First-principles data

reaction TaCp(NH)* + H* → Ta(NH)* + CpH* on N-terminated ε-TaN(10-11) by r2SCAN+rVV10//rev-vdW-DF2 (remark: the same calculation in rev-vdW-DF2 missed its lab check; the saddle has no imaginary mode on a rigid slab; the surface itself rearranges; the saddle is only one stage's, and another may be higher; DFT didn't follow the whole path; the saddle is mainly another motion than the bond's breaking) → Ea relative to separately adsorbed reactants 4.06 eV